First-principles data

## TiNiSi2 (P4/mmm), biaxially strained by +1% in the (001) plane
PET-OMat-S (machine-learned potential) results
energy relative to the unstrained cell: 1.674 meV/atom
mean in-plane stress, positive in tension: 2.011 GPa